CoVO₄ (space group #13), no spin / r2SCAN meta-GGA / calculated density: 5.37 g/cm³ / E_coh per atom: 5.41 eV/atom
Na₂MgGe (space group #63) / DFT (PBE) / net magnetic moment μ: 0.0 μ_B/atom
Mg₃MoN₄ (space group #63) / r2SCAN meta-GGA / volume per atom: 13 A^3/atom
Ba₂PbTiO₆ (space group #225) / HSE06 hybrid DFT / formation energy from the elements: -2.5 eV/atom
Cs₂CeBr₆ (space group #225) / r2SCAN meta-GGA / net magnetic moment μ: 0.0 μ_B/atom
Cd₃MnTe₄ (space group #31) / r²SCAN+rVV10 / net magnetic moment μ: 0.0 μ_B/atom
Mn₂FeSbO₆ (space group #146) / r²SCAN+U / calculated density: 5.61 g/cm³ [observed: Mn2FeSbO6 (ilmenite type, R-3): density = 5.63 g/cm³]
Sm₃Zn₁₁ (space group #71) / DFT (PBE) / volume per atom: 19 A^3/atom
Yb₃Ga₄Al₅ (space group #123), compare: mixture / RPBE against the same mixture / ΔE_RPBE vs. competing-phase mixture: 30 meV per atom
Cs₂NaMoF₆ (space group #225) / r²SCANh / site magnetic moment (max.): 1.73 μ_B / μ_0M: 0.00 T / ferromagnetic stabilization energy relative to the lowest competing magnetic order: 0.0 meV per magnetic atom
Sr2Bi2O2Se3 (space group C2/m) / r²SCAN+rVV10 / calculated density: 6.56 g/cm³ / energy relative to competing phases: -42 meV per atom / E_coh per atom: 4.25 eV/atom
BaMgSi (space group P213) / r2SCAN meta-GGA / formation energy from the elements: -0.4 eV/atom
TaMoN (space group #129) / r²SCAN+rVV10 / formation energy from the elements: -0.9 eV/atom
Hf₂ON₂ (space group #60) / r²SCAN+rVV10 / calculated density: 11.14 g/cm³ / energy relative to competing phases: 86 meV per atom / E_coh per atom: 7.61 eV/atom
NbCrB₄ (space group #191), double counting: fixed, kelvin: 600 / PBEsol+DMFT at 600 K with a fixed double counting, paramagnetic / paramagnetic DMFT band gap: 0.0 eV / DMFT mass enhancement: 2.8 / DMFT Sommerfeld coefficient C_el/T per formula unit: 22.7 mJ/(mol K²) / long-time local moment from DMFT: 1.6 μ_B / instantaneous local moment (DFT+DMFT): 2.43 μ_B
Th₃Si₄I₂ (space group #164) / r²SCAN+rVV10 / calculated density: 7.45 g/cm³ / energy relative to competing phases: 33 meV per atom / E_coh per atom: 5.51 eV/atom / DOS at E_F: 0.47 per eV per atom
Au6SeS3 (space group Cm) / r²SCAN+D4 / formation energy from the elements: -0.1 eV/atom
GaGeTe (space group #164) / HSE06 hybrid DFT / calculated energy gap: 0.9 eV
La₂CuRuO₆ (space group #14) / r2SCAN meta-GGA / formation energy from the elements: -2.4 eV/atom
La₃Ni₈ (space group #115) / r2SCAN meta-GGA / formation energy from the elements: -0.2 eV/atom
LaGdCuO4 (space group Cmcm) / r2SCAN meta-GGA / formation energy from the elements: -2.9 eV/atom
Hf₂Ti₂Nb₂Mo₃ (space group #139) / DFT (PBE) / formation energy from the elements: 0.0 eV/atom
K₂TaNbSe₆ (space group #8) / r²SCAN+rVV10 / formation energy from the elements: -1.1 eV/atom
CuNbBr₄Cl₂ (space group #1) / r²SCAN+D4 / net magnetic moment μ: 0.0 μ_B/atom